Task: estimate the DFT-HSE06 result for the tetragonal SnTiZr (100) surface in No. 139 (7.9 Å film).
Answer: magnetic moment 0.57 μB/atom

Q: What does rVV10 give for a 2D sheet of monoclinic MnV2Br6 in No. 12 (1 layer) (remark: not the ground state)?
A: The magnetic moment is 1.22 μB/atom.

Task: estimate the DFT-PBEsol result for the tetragonal Ga2Co3Fe (101) surface in No. 123 (5.4 Å film).
Answer: magnetic moment 0.89 μB/atom

Q: What does DFT-r2SCAN give for the hexagonal Ga3MnCa3Ge2 (10-10) surface in No. 189 (12.0 Å film)?
A: The magnetic moment is 0.43 μB/atom.

Q: What does HISS give for the (311) surface of L12 PtNi3 in Pm-3m (6.5 Å film) (remark: doubtful)?
A: The magnetic moment is 0.74 μB/atom.

Q: What does rVV10+SOC give for monoclinic VZrSe4 in No. 10?
A: The magnetic moment is 0.19 μB/atom.

Q: What does mBEEF give for rhombohedral NiMnSe3 in No. 148 (remark: not the ground state)?
A: The magnetic moment is 0.98 μB/atom.

Task: estimate the SCAN result for ZrVN2 in P4/mmm.
Answer: magnetic moment 0.55 μB/atom

Task: estimate the DFT-PBEsol result for the trigonal Co3RhRu2 (11-20) surface in No. 156 (5.2 Å film).
Answer: magnetic moment 0.88 μB/atom

Task: estimate the DFT-HSE06 result for the trigonal AgCo2 (10-10) surface in No. 164 (6.8 Å film) (remark: doubtful: the cells may be in different spin or electronic states, so their differences needn't come from the stated change).
Answer: magnetic moment 1.35 μB/atom

Task: estimate the r2SCAN+D3(BJ) result for a 2D sheet of rhombohedral NpO2F2 in No. 166 (2 layers).
Answer: magnetic moment 0.20 μB/atom

Q: What does DFT-r2SCAN give for rhombohedral CoRh3Ru3 in No. 160?
A: The magnetic moment is 0.37 μB/atom.